Q: What does r²SCAN give for Al7 P1 Y12 (space group I4/mcm, No. 140)?
A: The saturation magnetisation μ_0M_s is 0.026 T and the spin polarisation P(E_F) is 19 %.

Q: What does r²SCAN+rVV10 give for Ag3 Ba1 Sb2 (space group P-3m1, No. 164)?
A: The average volume of barium atoms by Bader partitioning is 28.5 Å³, the average volume of silver atoms by Bader partitioning is 20.0 Å³ and the average volume of antimony atoms by Bader partitioning is 32.5 Å³.

Task: estimate the r²SCAN result for Cu3 O12 Sn4 (space group Im-3, No. 204).
Answer: mean combined spin moment of each Cu atom and the polarization it induces 0.33 Bohr magnetons

Task: estimate the r²SCAN result for F3 Sr1 (space group P21/m, No. 11).
Answer: ΔE_f -3.14 eV atom⁻¹